We ran r²SCAN on monoclinic thallium ruthenium oxide TlRuO4 (C2/c) and found that its formation energy is -0.83 eV atom⁻¹.
We ran r²SCAN on orthorhombic manganese iron antimonide Mn4FeSb4 (Imm2) and found that its formation energy is -0.12 eV atom⁻¹.
We ran r²SCAN on tetragonal Cu2ZnGeSe4 (P-42c) and found that its formation energy is -0.42 eV atom⁻¹.
When hexagonal potassium zinc phosphide KZnP (P63/mmc) is calculated with r²SCAN, the formation energy is -0.59 eV atom⁻¹.
When SbH3 (P213) is calculated with r2SCAN+D4, the formation energy is 0.25 eV atom⁻¹.
We ran r2SCAN+rVV10 on Na2MnTe2 (Ibam) and found that its formation energy is -0.93 eV atom⁻¹.
We ran r²SCAN on monoclinic magnesium manganese nitride Mg2MnN2 (C2/m) and found that its formation energy is -0.75 eV atom⁻¹.
We ran r2SCAN+U on rhombohedral lanthanum copper iron oxide La2CuFeO6 (R-3) and found that its formation energy is -2.51 eV atom⁻¹.
When monoclinic lanthanum thorium vanadium nitride LaThVN4 (P21) is calculated with r2SCAN+rVV10, the formation energy is -1.59 eV atom⁻¹.
When trigonal intermetallic Li2Mn7Bi8 (P-3m1) is calculated with r2SCAN+rVV10, the formation energy is -0.09 eV atom⁻¹.
We ran r2SCAN+rVV10 on tetragonal RaBiO2I (I41/amd) and found that its formation energy is -1.99 eV atom⁻¹.
We ran r²SCAN on trigonal NaAl(CO3)2 (P-31c) and found that its formation energy is -2.08 eV atom⁻¹.
When orthorhombic GaOCl (Cmcm) is calculated with r2SCAN+rVV10, the formation energy is -1.79 eV atom⁻¹.
When hexagonal intermetallic Y2Pt3Zn (P63/mmc) is calculated with r²SCAN, the formation energy is -1.12 eV atom⁻¹.
When GaSi2As (I-42d) is calculated with r2SCAN+rVV10, the formation energy is 0.00 eV atom⁻¹.
We ran GGA-PBE on 3R-CuAlO2 and found that its formation energy is -2.04 eV atom⁻¹.
When rhombohedral cesium lanthanum sulfide CsLaS2 (R-3m) is calculated with r²SCAN, the formation energy is -2.18 eV atom⁻¹.
When rhombohedral Sr3ICl5 (R3m) is calculated with HSE06+D3, the formation energy is -2.66 eV atom⁻¹.
When rhombohedral sodium aluminum sulfide NaAlS2 (R-3m) is calculated with r²SCAN, the formation energy is -1.38 eV atom⁻¹.
When MnS2O7 (C2) is calculated with r2SCAN+rVV10, the formation energy is -1.57 eV atom⁻¹.
When Sr2Rh (I4/mcm) is calculated with r²SCAN, the formation energy is -0.14 eV atom⁻¹.
We ran GGA-PBE on Nb3V3Sn2 (R32) and found that its formation energy is -0.09 eV atom⁻¹.
We ran r2SCAN+rVV10 on tetragonal Li2IBr (I-42d) and found that its formation energy is -1.54 eV atom⁻¹.
We ran r2SCAN+U on monoclinic potassium iron chromium oxide K2Fe2Cr3O9 (P2) and found that its formation energy is -2.04 eV atom⁻¹.